Within DFT (r2SCAN), Ti at the Σ7 (111) twist grain boundary in fcc Cu (one solute atom per 1.16 nm²) (remark: not checked against measurements) is found to have a surface segregation energy from a substitutional site in bulk Cu, solute left at its as-cleaved site (negative if bound) of 0.21 eV.